First-principles data

transition-state theory on HSE06-D3(BJ)//r2SCAN+rVV10 run on amorphous Si3N4 with surface densities of 4.3 NH2 and 4.3 NH per nm², reaction N-H* + HfCp(NMe2)3 → N-Hf(C5H5)(NMe2)2* + HNMe2 (HfCp(NMe2)3 = (cyclopentadienyl)tris(dimethylamido)hafnium) at a full inhibitor layer of butyltrihydroxysilane (bound by Si(nBu)(OH)3 + NH2* → SiC4H11O3* + NH3; 3.4 per nm²), 1.16 nm² cell, gas at 10 Pa (remark: not checked against measurements; from a constrained structure, not a true saddle; its edge-sharing tetrahedra may be unusually reactive; one patch of a glass that a learned potential made; the final products' energy is unknown; the slab has a lower form; with estimated vibrations) finished: log10 of net reaction events per site per second at 150 °C, disregarding competing reactions = -81.1, log10 of net reaction events per site per second at 250 °C, disregarding competing reactions = -66.5, log10 of net reaction events per site per second at 350 °C, disregarding competing reactions = -56.5
transition-state theory on rev-vdW-DF2//r2SCAN+rVV10 run on a-SiO2 slab with 4.1 surface OH per nm², reaction O-H* + RuO4 → O-RuO3(OH)* at a full inhibitor layer of (dimethylamino)trimethylsilane (bound by SiMe3(NMe2) + H* → SiC3H9* + C2H7N; 2.8 per nm²), 1.45 nm² cell, gas at 10 Pa (remark: not checked against measurements; one patch of a glass that a learned potential made; the product can fall back, so it assumes a further step that takes 1 s; the slab has a lower form; with estimated vibrations) finished: log10 of net reaction events per site per second at 150 °C, disregarding competing reactions = -30.8, log10 of net reaction events per site per second at 250 °C, disregarding competing reactions = -27.3, log10 of net reaction events per site per second at 350 °C, disregarding competing reactions = -24.8
transition-state theory on rev-vdW-DF2//r2SCAN+rVV10 run on bare tungsten(110), reaction Hf(NEtMe)4 → Hf(NEtMe)3* + NEtMe* (Hf(NEtMe)4 = tetrakis(ethylmethylamido)hafnium) at a full inhibitor layer of acetic acid (bound by AcOH → C2H3O2* + ½ H2; 7.4 per nm²), 1.48 nm² cell, gas at 10 Pa (remark: not checked against measurements; a surface atom is drawn up, over an unknown barrier; from a constrained structure, not a true saddle; the final products' energy is unknown; the inhibitors move aside, over an unknown barrier; with estimated vibrations) finished: log10 of net reaction events per site per second at 150 °C, disregarding competing reactions = -87.8, log10 of net reaction events per site per second at 250 °C, disregarding competing reactions = -72.4, log10 of net reaction events per site per second at 350 °C, disregarding competing reactions = -61.9
transition-state theory on rev-vdW-DF2//r2SCAN+rVV10 run on bare ruthenium(0001), reaction [C8H10N]* + HfCp(NMe2)3 → NMe2* + [C8H10N]Hf(C5H5)(NMe2)2* (HfCp(NMe2)3 = (cyclopentadienyl)tris(dimethylamido)hafnium) at a full inhibitor layer of N,N-dimethylaniline (bound by PhNMe2 → C8H10N* + ½ H2; 1.9 per nm²), 1.57 nm² cell, gas at 10 Pa (remark: not checked against measurements; from a constrained structure, not a true saddle; the final products' energy is unknown; with estimated vibrations) finished: log10 of net reaction events per site per second at 150 °C, disregarding competing reactions = -59.6, log10 of net reaction events per site per second at 250 °C, disregarding competing reactions = -49.6, log10 of net reaction events per site per second at 350 °C, disregarding competing reactions = -42.7